We ran optB88-vdW on TaAu₄ (I4/m) (remark: without LO-TO splitting) and found that its highest optical phonon frequency at Γ is 142 cm^-1. When HfNb₅ (Cmmm) is calculated with GGA-PBEsol (remark: without LO-TO splitting), the highest optical phonon frequency at Γ is 186 cm^-1. We ran MACE-MPA-0+D3(BJ) (machine-learned potential) on PbTi2SnO6 (R3m) (remark: doubtful: the cells may differ in a second way, such as a distortion that only some of them made, so their differences needn't come from the stated change; without LO-TO splitting) and found that its highest optical phonon frequency at Γ is 778 cm^-1. We ran SevenNet-l3i5 (machine-learned potential) on Ba₂CaSnTe₄ (P2/m) (remark: without LO-TO splitting) and found that its highest optical phonon frequency at Γ is 146 cm^-1. We ran r²SCAN on Ta₂TiCo₉ (P3̄m1) (biaxial ε∥ = +1.5%, (0001) plane) (remark: without LO-TO splitting) and found that its highest optical phonon frequency at Γ is 290 cm^-1. When Ga₃NAs₂ (P3m1) is calculated with r²SCAN (remark: without LO-TO splitting), the highest optical phonon frequency at Γ is 580 cm^-1. When AgAlGe (F4̄3m) is calculated with GGA-PBEsol (remark: without LO-TO splitting), the highest optical phonon frequency at Γ is 225 cm^-1. We ran GGA-PBEsol on Cd₃Ag₃Al₂ (P6̄2m) (remark: without LO-TO splitting) and found that its highest optical phonon frequency at Γ is 259 cm^-1. We ran vdW-DF2 on Ba₂HFI₂ (P4̄m2) (remark: without LO-TO splitting) and found that its highest optical phonon frequency at Γ is 755 cm^-1. We ran r²SCAN on La₂TiNbGe₂ (P4̄m2) (biaxial ε∥ = +1%, (001) plane) (remark: without LO-TO splitting) and found that its highest optical phonon frequency at Γ is 251 cm^-1. We ran MACE-MPA-0 (machine-learned potential) on MnPb₂ (I4/mcm) (strained +4.5% in shear between [110] and [001]) (remark: without LO-TO splitting) and found that its highest optical phonon frequency at Γ is 114 cm^-1. We ran r²SCAN on ZrSi2C3 (Imm2) (+3% uniaxial strain along [010]) (remark: without LO-TO splitting) and found that its highest optical phonon frequency at Γ is 797 cm^-1. When Sn₃S₂Se₄ (P3m1) (+0.5% axial strain in the [0001] direction) is calculated with rVV10 (remark: without LO-TO splitting), the highest optical phonon frequency at Γ is 290 cm^-1. When HfRe3S6Te2 (P3m1) is calculated with rVV10 (remark: without LO-TO splitting), the highest optical phonon frequency at Γ is 370 cm^-1. We ran r²SCAN on Pt₅GaP (P4/mmm) (fixed Pt₅SnP cell) (remark: without LO-TO splitting) and found that its highest optical phonon frequency at Γ is 312 cm^-1. We ran SevenNet-l3i5 (machine-learned potential) on FeIrNi (I4mm) (remark: doubtful: it relaxed to a cell whose proportions differ from the given one's by over 8%; without LO-TO splitting) and found that its highest optical phonon frequency at Γ is 322 cm^-1. We ran GGA-PBEsol on NbZn₂Ga (P4/mmm) (remark: without LO-TO splitting) and found that its highest optical phonon frequency at Γ is 254 cm^-1. We ran GGA-PBEsol on L12 TaRh₃ (Pm3̄m) (strained +6.75% in shear between [110] and [001]) (remark: without LO-TO splitting) and found that its highest optical phonon frequency at Γ is 266 cm^-1. When NbRuAs (F4̄3m) is calculated with DFT-LDA (remark: without LO-TO splitting), the highest optical phonon frequency at Γ is 252 cm^-1. We ran r²SCAN on L12 TiRh₃ (ε = +3% along [111], all other strain components zero) (remark: without LO-TO splitting) and found that its highest optical phonon frequency at Γ is 222 cm^-1. When CaMg₂Cu₂ (I4/mmm) is calculated with DFT-LDA (remark: without LO-TO splitting), the highest optical phonon frequency at Γ is 308 cm^-1. When NaIF₂ (P6₃/mmc) is calculated with PET-MAD-S 1.6+D3(BJ) (machine-learned potential) (remark: without LO-TO splitting), the highest optical phonon frequency at Γ is 476 cm^-1. We ran GGA-PBEsol on Ga₅P₃As₂ (Cm) (at a pressure of 3 GPa) (remark: without LO-TO splitting) and found that its highest optical phonon frequency at Γ is 385 cm^-1. We ran rev-vdW-DF2 on Cs₂TlTaSe₄ (I4̄2m) (remark: without LO-TO splitting) and found that its highest optical phonon frequency at Γ is 266 cm^-1. When K₃F₂Br (Immm) (ε = +4.5% along [100], all other strain components zero) is calculated with GGA-PBEsol (remark: without LO-TO splitting), the highest optical phonon frequency at Γ is 211 cm^-1. We ran MACE-MPA-0 (machine-learned potential) on Zn2ScNO2 (Cmc21) (on the lattice of Zn2GaNO2) (remark: without LO-TO splitting) and found that its highest optical phonon frequency at Γ is 620 cm^-1. We ran BEEF-vdW on TaNbMn₂ (P4/mmm) (remark: without LO-TO splitting) and found that its highest optical phonon frequency at Γ is 290 cm^-1. When Zr₂PdCu (P4/mmm) is calculated with MACE-MPA-0 (machine-learned potential) (remark: without LO-TO splitting), the highest optical phonon frequency at Γ is 168 cm^-1. We ran SevenNet-0 (machine-learned potential) on MnN (P-62m) (remark: without LO-TO splitting) and found that its highest optical phonon frequency at Γ is 530 cm^-1. We ran PET-OMat-S (machine-learned potential) on ZrCdGa₂ (P4/mmm) (remark: without LO-TO splitting) and found that its highest optical phonon frequency at Γ is 204 cm^-1. When Cu₂HgSiSeS₂Te (Cm) (-0.5% axial strain in the [100] direction) is calculated with HSE (remark: without LO-TO splitting), the highest optical phonon frequency at Γ is 480 cm^-1. We ran r²SCAN on AlB₅N₆ (P3m1) (biaxial ε∥ = +1.5%, (0001) plane) (remark: without LO-TO splitting) and found that its highest optical phonon frequency at Γ is 1259 cm^-1.